First-principles data

crystal; space group; case; method; result; observed
hexagonal close-packed Zr; -; -; HSE06 hybrid DFT; density of states within about 0.4 eV of the Fermi energy 0.714 states/eV per atom; -
CuGaSn; F-43m, cubic; on the lattice of NiGaSn; r2SCAN meta-GGA; "density of states within about 0.2 eV of the Fermi energy 0.296 states/eV per atom; Fermi velocity averaged over the Fermi surface 11.87 10⁵ m/s"; -
Ge4SSe2Te; R3m; -; optB88-vdW; electron effective mass 0.26 m_e; -
GaAl₄As₂N₃; C2, monoclinic; on the lattice of GaAl4P2N3; mTASK; calculated minimum direct band gap 2.384 eV; -
CuGa3As2Se2; P-4m2; -; r2SCAN0; calculated bandgap 2.0 eV; -
HfTi3Si2C6; P3m1; -; MACE-MPA-0 (machine-learned potential); lowest optical-branch frequency at the BZ center (negative for an imaginary mode) 48.55 cm^-1; -
WNbRuCu; P2/m, monoclinic; -; WC; "density of states within about 0.2 eV of the Fermi energy 0.694 states/eV per atom; Fermi velocity averaged over the Fermi surface 4.576 10⁵ m/s; isotropically averaged Drude plasma energy 5.794 eV; ρ0λ averaged over transport directions 8.424 10⁻¹⁶ Ω m²"; -
In₂GaAlAs₂P₂; Cm, monoclinic; -; r2SCAN meta-GGA; "Γ-point frequency of the computational cell's topmost phonon branch 399.4 cm^-1; enthalpy of mixing ΔH_mix from the Cm end members In₂GaAlAs₄ and In₂GaAlP₄ 4.797 meV/atom"; -
Nb₂TaMo; Fm-3m, cubic; -; SevenNet-0 (machine-learned potential); B0 203 GPa; -
AgMnInTe3; P1; +1.5% biaxial strain in the (100) plane; PET-OMat-S (machine-learned potential); "Γ-point frequency of the computational cell's topmost phonon branch 184.7 cm^-1; E_strained − E_unstrained 1.953 meV/atom; average in-plane stress (σxx + σyy)/2 (tensile > 0) 0.631 GPa"; -
K₃TeO₄Cl; P-43m, cubic; -; r2SCAN meta-GGA; average volume per atom 23 Å^3/atom; -
K₂PdClBr₃; Amm2, orthorhombic; -; DFT (PBEsol); Γ-point frequency of the computational cell's topmost phonon branch 307.6 cm^-1; -
beta-PbO2; P42/mnm; +0.5% biaxial strain in the (110) plane; HSE06 hybrid DFT; calculated bandgap 0.3 eV; unstrained PbO2 (β, P42/mnm): optical gap 1.7 eV
Sc₃PtNi₂; P4/mmm, tetragonal; -; HSE06 hybrid DFT; average volume per atom 16 Å^3/atom; -
CdSn; Pm-3m; -; rVV10; density of states within about 0.2 eV of the Fermi energy 0.485 states/eV per atom; -
BaYAgS₂Se; Cmcm, orthorhombic; -; DFT (PBEsol); average volume per atom 25 Å^3/atom; -